DFT results

BaSr2Au4 (Immm) by r2SCAN → interband part of Im ε(ω) at a photon energy of 3 eV 6.0, interband part of Im ε(ω) at a photon energy of 5 eV 5.1
Ti2Mo (C2/m) by r2SCAN → interband part of Im ε(ω) at a photon energy of 3 eV 21, interband part of Im ε(ω) at a photon energy of 5 eV 10
Ag6ZnGa (P-1) by r2SCAN → interband part of Im ε(ω) at a photon energy of 3 eV 5.3, interband part of Im ε(ω) at a photon energy of 5 eV 3.6
Ir2AuZn8 (Cmmm) by r2SCAN → interband part of Im ε(ω) at a photon energy of 0.5 eV 71, interband part of Im ε(ω) at a photon energy of 0.75 eV 43, interband part of Im ε(ω) at a photon energy of 1 eV 44, interband part of Im ε(ω) at a photon energy of 1.25 eV 35, interband part of Im ε(ω) at a photon energy of 1.5 eV 23, interband part of Im ε(ω) at a photon energy of 2 eV 16
La5HgTe4 (I4/m) by r2SCAN+rVV10 → interband part of Im ε(ω) at a photon energy of 0.5 eV 37, interband part of Im ε(ω) at a photon energy of 0.75 eV 39, interband part of Im ε(ω) at a photon energy of 1 eV 29, interband part of Im ε(ω) at a photon energy of 1.25 eV 16, interband part of Im ε(ω) at a photon energy of 1.5 eV 11, interband part of Im ε(ω) at a photon energy of 2 eV 5.3
Pd2AuSe3 (P-3m1) by r2SCAN → interband part of Im ε(ω) at a photon energy of 0.5 eV 35, interband part of Im ε(ω) at a photon energy of 0.75 eV 33, interband part of Im ε(ω) at a photon energy of 1 eV 27, interband part of Im ε(ω) at a photon energy of 1.25 eV 28, interband part of Im ε(ω) at a photon energy of 1.5 eV 32, interband part of Im ε(ω) at a photon energy of 2 eV 29
Sr2Ca2Zn3 (R-3m) by r2SCAN → interband part of Im ε(ω) at a photon energy of 0.5 eV 119, interband part of Im ε(ω) at a photon energy of 0.75 eV 64, interband part of Im ε(ω) at a photon energy of 1 eV 31, interband part of Im ε(ω) at a photon energy of 1.25 eV 19, interband part of Im ε(ω) at a photon energy of 1.5 eV 9.9, interband part of Im ε(ω) at a photon energy of 2 eV 7.5
Y2Ni4RhGe3 (P-4m2) by r2SCAN → interband part of Im ε(ω) at a photon energy of 3 eV 8.9, interband part of Im ε(ω) at a photon energy of 5 eV 7.3
CaPtGa2Al (Imm2) by r2SCAN → interband part of Im ε(ω) at a photon energy of 3 eV 11, interband part of Im ε(ω) at a photon energy of 5 eV 6.5
La3NiC4 (C2/m) by r2SCAN → interband part of Im ε(ω) at a photon energy of 0.5 eV 35, interband part of Im ε(ω) at a photon energy of 0.75 eV 40, interband part of Im ε(ω) at a photon energy of 1 eV 36, interband part of Im ε(ω) at a photon energy of 1.25 eV 26, interband part of Im ε(ω) at a photon energy of 1.5 eV 18, interband part of Im ε(ω) at a photon energy of 2 eV 9.2
Zr6Sb2N (C2/m) by r2SCAN → interband part of Im ε(ω) at a photon energy of 3 eV 12, interband part of Im ε(ω) at a photon energy of 5 eV 8.7
Ni4PtCu (Cmmm) by r2SCAN → interband part of Im ε(ω) at a photon energy of 0.5 eV 102, interband part of Im ε(ω) at a photon energy of 0.75 eV 57, interband part of Im ε(ω) at a photon energy of 1 eV 47, interband part of Im ε(ω) at a photon energy of 1.25 eV 38, interband part of Im ε(ω) at a photon energy of 1.5 eV 30, interband part of Im ε(ω) at a photon energy of 2 eV 19
IrPt5 (C2/m) by r2SCAN → interband part of Im ε(ω) at a photon energy of 3 eV 12, interband part of Im ε(ω) at a photon energy of 5 eV 4.4
Sc2HfRh5Si2 (P4/mbm) by r2SCAN → interband part of Im ε(ω) at a photon energy of 3 eV 15, interband part of Im ε(ω) at a photon energy of 5 eV 11
La2IrAgAu (P4/nmm) by r2SCAN → interband part of Im ε(ω) at a photon energy of 0.5 eV 52, interband part of Im ε(ω) at a photon energy of 0.75 eV 35, interband part of Im ε(ω) at a photon energy of 1 eV 20, interband part of Im ε(ω) at a photon energy of 1.25 eV 18, interband part of Im ε(ω) at a photon energy of 1.5 eV 24, interband part of Im ε(ω) at a photon energy of 2 eV 16
Y2ZnAl2 (P4/mbm) by r2SCAN → interband part of Im ε(ω) at a photon energy of 0.5 eV 65, interband part of Im ε(ω) at a photon energy of 0.75 eV 34, interband part of Im ε(ω) at a photon energy of 1 eV 33, interband part of Im ε(ω) at a photon energy of 1.25 eV 35, interband part of Im ε(ω) at a photon energy of 1.5 eV 31, interband part of Im ε(ω) at a photon energy of 2 eV 20
HfPd5Si (P4/mmm) by r2SCAN → interband part of Im ε(ω) at a photon energy of 3 eV 16, interband part of Im ε(ω) at a photon energy of 5 eV 7.9
Sc2HfAs3 (I4/mmm) by r2SCAN → interband part of Im ε(ω) at a photon energy of 0.5 eV 6.8, interband part of Im ε(ω) at a photon energy of 0.75 eV 6.8, interband part of Im ε(ω) at a photon energy of 1 eV 6.9, interband part of Im ε(ω) at a photon energy of 1.25 eV 8.1, interband part of Im ε(ω) at a photon energy of 1.5 eV 7.7, interband part of Im ε(ω) at a photon energy of 2 eV 10
CaCuAu (P-6m2) by r2SCAN → interband part of Im ε(ω) at a photon energy of 3 eV 9.4, interband part of Im ε(ω) at a photon energy of 5 eV 3.1
Sr2Rh3CuGa4 (P-4m2) by r2SCAN → interband part of Im ε(ω) at a photon energy of 3 eV 8.3, interband part of Im ε(ω) at a photon energy of 5 eV 3.8
Mg4NiGa (C2/c) by r2SCAN → interband part of Im ε(ω) at a photon energy of 0.5 eV 114, interband part of Im ε(ω) at a photon energy of 0.75 eV 82, interband part of Im ε(ω) at a photon energy of 1 eV 60, interband part of Im ε(ω) at a photon energy of 1.25 eV 40, interband part of Im ε(ω) at a photon energy of 1.5 eV 29, interband part of Im ε(ω) at a photon energy of 2 eV 21
La11Ni4Ge6 (C2/m) by r2SCAN → interband part of Im ε(ω) at a photon energy of 0.5 eV 39, interband part of Im ε(ω) at a photon energy of 0.75 eV 26, interband part of Im ε(ω) at a photon energy of 1 eV 27, interband part of Im ε(ω) at a photon energy of 1.25 eV 29, interband part of Im ε(ω) at a photon energy of 1.5 eV 24, interband part of Im ε(ω) at a photon energy of 2 eV 18
La2AuZn4Si3 (P-4m2) by r2SCAN → interband part of Im ε(ω) at a photon energy of 3 eV 17, interband part of Im ε(ω) at a photon energy of 5 eV 7.7
LaPd6Cu6 (Immm) by r2SCAN → interband part of Im ε(ω) at a photon energy of 0.5 eV 99, interband part of Im ε(ω) at a photon energy of 0.75 eV 44, interband part of Im ε(ω) at a photon energy of 1 eV 24, interband part of Im ε(ω) at a photon energy of 1.25 eV 24, interband part of Im ε(ω) at a photon energy of 1.5 eV 26, interband part of Im ε(ω) at a photon energy of 2 eV 18